Computed values

Within r2SCAN+rVV10 + spin-orbit coupling, a single V atom substituted for Mo in free-standing monolayer 2H-MoS2 (remark: such values missed their lab check) is found to have a transition level above valence band (+1/0) of -0.26 eV, a transition level below conduction band (+1/0) of 1.99 eV, a transition level relative to the vacuum level (+1/0) of -6.38 eV, a transition level above valence band (0/-1) of 0.58 eV, a transition level below conduction band (0/-1) of 1.15 eV and a transition level relative to the vacuum level (0/-1) of -5.55 eV.

Within G0W0 from r2SCAN + r2SCAN relaxation energies, a substitutional Br dopant (Br_{C}) in carbon (Fd-3m) (remark: an unsure finite-size correction; the host's gap may be too narrow; not converged with the cell's size; not checked against measurements) is found to have a transition level above valence band (+3/+2) of 0.66 eV and a transition level above valence band (+2/+1) of 1.81 eV.

The Mo interstitial (Mo_{i}) in B-diniobium pentoxide (C2/c) was studied in r2SCAN with HSE06 band edges (remark: a lower state may be missing; the guest may have taken a host atom's site; less sure for a partly filled d or f shell; an unsure finite-size correction; the host's gap is unsure), where its transition level above valence band (+6/+5) equals 2.29 eV, its transition level below conduction band (+6/+5) equals 1.77 eV, its transition level above valence band (+5/+3) equals 2.70 eV and its transition level below conduction band (+5/+3) equals 1.36 eV.

Hf incorporated on the Ga sublattice (Hf_{Ga}) in α-gallium sesquioxide (R-3c) was studied in r2SCAN with HSE06 band edges + a hydrogenic model with r2SCAN's band mass (remark: spin-orbit coupling matters here, and is left out; less sure for a partly filled d or f shell; the host's gap may be too narrow; this method missed its lab check), where its transition level above valence band (+1/0) equals 4.62 eV and its transition level below conduction band (+1/0) equals 0.02 eV.

Within DD-RSH-CAM, the B interstitial (B_{i}) in zinc-blende aluminium arsenide (F-43m) (remark: a lower state may be missing; a charge may not be stable; this method missed its lab check) is found to have a transition level above valence band (+1/0) of 1.42 eV, a transition level below conduction band (+1/0) of 0.82 eV, a transition level above valence band (0/-1) of 1.60 eV and a transition level below conduction band (0/-1) of 0.64 eV.

Within rev-vdW-DF2, W_Se in free-standing monolayer 2H-WSe2 under 2% biaxial compressive strain (remark: the same atoms are lower as another defect; such values missed their lab check) is found to have a transition level above valence band (+1/0) of 0.54 eV, a transition level below conduction band (+1/0) of 1.01 eV, a transition level relative to the vacuum level (+1/0) of -4.70 eV, a transition level above valence band (0/-1) of 1.40 eV, a transition level below conduction band (0/-1) of 0.14 eV and a transition level relative to the vacuum level (0/-1) of -3.83 eV.

Within r2SCAN with HSE06 band edges, Ag incorporated on the Hf sublattice (Ag_{Hf}) in baddeleyite-type hafnium(IV) oxide (remark: less sure for a partly filled d or f shell; the host's gap may be too narrow) is found to have a transition level above valence band (+1/0) of 0.87 eV, a transition level below conduction band (+1/0) of 4.82 eV, a transition level above valence band (0/-1) of 1.12 eV, a transition level below conduction band (0/-1) of 4.57 eV, a transition level above valence band (-1/-2) of 2.21 eV and a transition level below conduction band (-1/-2) of 3.47 eV.

Within r2SCAN with HSE06 band edges, S incorporated on the O sublattice (S_{O}) in wurtzite beryllium monoxide (remark: the host's gap may be too narrow; the carriers probably lie mostly on the host's atoms) is found to have a transition level above valence band (+1/0) of 1.79 eV, a transition level below conduction band (+1/0) of 7.77 eV, a transition level above valence band (0/-2) of 9.11 eV and a transition level below conduction band (0/-2) of 0.46 eV.